Calculations on NH/Mo(111) with RPBE//rev-vdW-DF2 (remark: the same calculation in rev-vdW-DF2 missed its lab check) yield a formation energy with NH<sub>3</sub>(g) and H<sub>2</sub>(g) as reference states of -0.33 eV.

Calculations on the gas-phase dissociative electron attachment e⁻ + Hf(NMe2)3(OMe) → Hf(NMe2)2(OMe)⁻ + NMe2 with PBE0-D3(BJ)//ωB97X-D3(BJ) (remark: not checked against measurements) yield a thermodynamic threshold (T = 0 K) of 3.77 eV.

With r2SCAN+rVV10, we obtain for the reaction N2(g) → N2* (addition to dangling bonds; one N atom bonds to each site) at two neighbouring top atoms (bare Si and bare Si) on otherwise H-covered 4H-SiC(0001) (0.98 nm² cell) (remark: its electronic state is in doubt) a ZPE shift of the forward reaction barrier, from the adsorbed state of -0.02 eV, a zero-point vibrational energy (ZPVE) correction to the TS energy, relative to the separated reactants of 0.02 eV, a ΔZPE_ads before reaction of 0.01 eV and a zero-point vibrational energy (ZPVE) correction to the reaction energy of the product relative to the separated reactants of 0.08 eV.

Calculations on gaseous C2F3⁺ (triplet, cation of: trifluorovinyl radical) with ωB97X-D3(BJ) (remark: a ground state's spin is unsure) yield a zero-point energy correction of 0.493 eV, a lowest harmonic vibrational wavenumber of 224 cm^-1 and a max. harmonic vib. freq. of 1727 cm^-1.

Calculations on the gas-phase ligand exchange WCl6 + AlH(CH3)2 → WHCl5 + Al(CH3)2Cl with ωB97M-V//ωB97X-D3(BJ) (remark: not checked against measurements) yield a ΔH‡ (298 K, singlet path, vs. separated reactants) of 11.9 kJ mol⁻¹.

With HSE06, we obtain for C<sub>O</sub> in sapphire (alumina) (most stable geometry for each charge state) (remark: the supercell may bias an open shell's anisotropy; not checked against measurements) a rate of change of formation energy with (001) in-plane biaxial tensile strain at charge 0 of -86 meV/%, a dE_f/dε for uniaxial stress ∥ [100] (ε > 0 in tension, q = 0, min. over orientations) of -43 meV/% and a dE_f/dε for uniaxial stress ∥ [100] (ε > 0 in tension, q = 0, max. over orientations) of -5 meV/%.

With LAK on r2SCAN geometries, we obtain for an O atom (bonded to 3 In and 1 Zn; 3.05 Å from the defect) at an O vacancy holding one H (charge -1; as H on metal; the missing O was bonded to 2 In and 1 Zn; nearest metals In at 1.8 Å, In at 1.8 Å, Zn at 2.0 Å, Ga at 3.0 Å and Ga at 3.4 Å) in amorphous InGaZnO4 (cooled at 3 K/ps) (remark: such values missed their lab check; a learned potential made the glass; metals trap two of the electrons, and in HSE06 such forms are almost never as stable as charge +1) a ¹⁷O quadrupolar coupling constant C_Q of -2.07 MHz.

Calculations on Si substituting for Al at the Σ3 (111)[1-10] symmetric tilt grain boundary in CsCl-type RuAl (solute coverage 6.49 atoms/nm²) with r2SCAN (remark: the solute's site lies off the boundary plane) yield a d<sub>min</sub>(Si-Ru) of 2.40 Å, a d<sub>min</sub>(Si-Al) of 3.01 Å, a QTAIM (Bader) atomic charge of the Si solute of 0.58 e and a solute-induced expansion normal to the boundary (relative to the clean boundary) of 0.01 Å.